Simulation summary

ScSi₂NbO₈ in I4̄, #82, neutral Nb monovacancy (V_Nb), pure-element reservoirs, 48-atom supercell by hybrid DFT (HSE06) (remark: doubtful: it includes the strain energy of another functional's geometry) => formation energy E_f 18.13 eV
FePt9Cu2 in P4/mmm, neutral Pt vacancy (site 1 of 4), 48-atom cell, from the pure elements by DFT (r2SCAN) (remark: not the ground state) => formation energy E_f 1.26 eV
Mg₃GeSi₄N₈ in C2, #5, neutral Mg monovacancy (V_Mg) (site 2 of 2), pure-element reservoirs, 32-atom supercell by DFT-LDA (remark: doubtful: it includes the strain energy of another functional's geometry) => formation energy E_f 2.66 eV
GaIrZr₄ in I422, #97, neutral Ga monovacancy (V_Ga), pure-element reservoirs, 24-atom supercell by DFT (r2SCAN) => formation energy E_f 2.70 eV
Ti2TaMo6 in C2/m, neutral Mo vacancy (14-fold site), 27-atom cell, from the pure elements by PET-OMat-S (machine-learned potential) => formation energy E_f 3.42 eV
SnV₄Ta₃ in P4/mmm, #123, neutral Ta monovacancy (v_Ta) (site 3 of 3), pure-element reservoirs, 32-atom supercell by MS-B86bl (remark: doubtful: it includes the strain energy of another functional's geometry) => formation energy E_f 2.92 eV
AlGa₃N₂As₂ in Pm, #6, neutral Al monovacancy (V_Al), pure-element reservoirs, 32-atom supercell by DFT (r2SCAN) => formation energy E_f 1.46 eV
Ga6Al2N5P3 in Pm, neutral Ga vacancy (site 4 of 6), 32-atom cell, from the pure elements by MACE-MPA-0 (machine-learned potential) => formation energy E_f 2.24 eV
ordered Ba₂.₅Sr₂.₅Mg in C2/m, #12, neutral Mg monovacancy (V_Mg), pure-element reservoirs, 36-atom supercell by mBEEF (remark: doubtful: it includes the strain energy of another functional's geometry) => formation energy E_f 0.53 eV
In₅Co₂Zr₂Hf₂ in P2/m, #10, neutral Zr monovacancy (V_Zr), pure-element reservoirs, 33-atom supercell by SevenNet-l3i5 (machine-learned potential) => formation energy E_f 1.96 eV
AuTi₃C in Pm3̄m, #221, neutral Ti monovacancy (V_Ti), pure-element reservoirs, 40-atom supercell by PET-OMAD-S (machine-learned potential) => formation energy E_f 3.87 eV
Pb7S3Se3Te in P1, neutral Te interstitial, 28-atom cell, from the pure elements by DFT-LDA (remark: doubtful: it includes the strain energy of another functional's geometry) => formation energy E_f 1.24 eV
Al₄PAs₂Sb in Amm2, #38, neutral Al monovacancy (V_Al) (next to 2 As and 2 P), pure-element reservoirs, 32-atom supercell by PET-OMat-S (machine-learned potential) => formation energy E_f 3.83 eV
Ni₄CaAsP₂ in P4/mmm, #123, neutral P on the As site (P_As), pure-element reservoirs, 32-atom supercell by DFT (PBEsol) => formation energy E_f -0.84 eV
Mn₄UP₂ in P4₂/mnm, #136, neutral U monovacancy (V_U), pure-element reservoirs, 28-atom supercell by DFT (r2SCAN) (remark: doubtful: it includes the strain energy of another functional's geometry) => formation energy E_f 0.45 eV
Zn₃Hg₂Cd₃S₈ in P3m1, #156, neutral S monovacancy (V_S) (site 6 of 8), pure-element reservoirs, 48-atom supercell by DFT (PBEsol) => formation energy E_f 3.56 eV
Li₂K₂SSe in P4mm, #99, neutral S on the Se site (S_Se), pure-element reservoirs, 24-atom supercell by hybrid DFT (HSE06) (remark: doubtful: it includes the strain energy of another functional's geometry) => formation energy E_f -0.02 eV
Pt₅Ir₄ in I4/mmm, #139, neutral Pt monovacancy (V_Pt) (next to 6 Ir and 6 Pt), supercell size: 27 atoms, chemical potential limit: Ir-rich by PET-MAD-S 1.6 (machine-learned potential) => formation energy E_f 1.15 eV
double perovskite CaHe₂ZrF₆, neutral Ca monovacancy (V_Ca), pure-element reservoirs, 40-atom supercell by DFT (r2SCAN) (remark: doubtful: the cell's symmetry or starting geometry may have kept it from a lower structure) => formation energy E_f 16.76 eV
Hg₂RbF₅ in Immm, #71, neutral interstitial Li atom (Liᵢ), pure-element reservoirs, 32-atom supercell by PET-OMat-S (machine-learned potential) => formation energy E_f -3.46 eV
GaFeV₃Se₈ in R3m, #160, neutral Fe on the vanadium site (Fe_V), pure-element reservoirs, 26-atom supercell by DFT (r2SCAN) (remark: doubtful: the cells may differ in a second way, such as a distortion that only some of them made, so their differences needn't come from the stated change) => formation energy E_f 1.61 eV
HfCoFeSi₂ in I4̄m2, #119, neutral Co on the Fe site (Co_Fe), pure-element reservoirs, 25-atom supercell by MACE-MPA-0 (machine-learned potential) => formation energy E_f -0.30 eV
AuCrF₆ in R3̄, #148, neutral interstitial F (Fᵢ), pure-element reservoirs, 32-atom supercell by DFT (PBEsol) (remark: doubtful) => formation energy E_f -0.22 eV
InSc₃Y₄N₈ in R3m, #160, neutral N monovacancy (V_N) (site 1 of 8), pure-element reservoirs, 48-atom supercell by r2SCAN+SOC (remark: doubtful: it includes the strain energy of another functional's geometry) => formation energy E_f 2.46 eV